Calculated properties

We ran ωB97M-V//r²SCAN+rVV10 on the reaction O-H* + Si2Cl6 → O-Si(SiCl3)Cl2* + HCl at a full inhibitor layer of (dimethylamino)trimethylsilane (bound by SiMe3(NMe2) + H* → SiC3H9* + C2H7N; 2.8 per nm²), less one molecule per cell, on a-SiO2 slab with 4.1 surface OH per nm² (1.45 nm² cell) (remark: not checked against measurements; one patch of a glass that a learned potential made; the slab has a lower form) and found that its E_TS relative to the separated reactants is 0.69 eV, its energy barrier with respect to the adsorbed state is 1.35 eV, its transition-state destabilization by the inhibitor (positive if raised), inhibited minus uninhibited surface at their respective best sites is 0.67 eV, its adsorbed-product state energy with respect to the isolated reactants is -0.35 eV and its E(separated products) − E(separated reactants) is -0.04 eV.